DFT results

[PBEsol] HfZrMo2Si2 (I4mm): formation energy = -0.66 eV/atom
[AM05] KAgZn3S4 (Cm) (remark: doubtful: it includes the strain energy of another functional's geometry): formation energy = -0.64 eV/atom
[PBEsol] ZnCN2 (R-3m): formation energy = -0.03 eV/atom
[LDA] Si6C3Sn2Ge (Fmm2): formation energy = 0.42 eV/atom
[PBEsol] TaRhSn (F-43m): formation energy = -0.47 eV/atom
[PET-OMat-S (machine-learned potential)] Ti3NbRu (R3m): formation energy = -0.29 eV/atom
[PBEsol] CaRhAs (P-6m2): formation energy = -0.81 eV/atom
[MS2] InGaAlAs3 (Imm2) (remark: doubtful: it includes the strain energy of another functional's geometry): formation energy = -0.38 eV/atom
[MACE-MPA-0 (machine-learned potential)] Y2PdAg (Fm-3m): formation energy = -0.60 eV/atom
[r2SCAN+rVV10] HfSe2Br2 (C2/m) (remark: doubtful: it includes the strain energy of another functional's geometry): formation energy = -1.36 eV/atom
[HSE06] TiTaSi (P4/nmm): formation energy = -0.57 eV/atom
[r2SCAN] Ca4Zn3HgAs4 (P1): formation energy = -0.88 eV/atom
[SevenNet-0 (machine-learned potential)] TaZnAl2 (I-4m2): formation energy = -0.26 eV/atom
[PBEsol] GaSbTeO6 (P312): formation energy = -1.15 eV/atom
[OFR2] Ba2SnBiO6 (Fm-3m): formation energy = -2.11 eV/atom
[rSCAN] NbGe (P63/mmc): formation energy = -0.12 eV/atom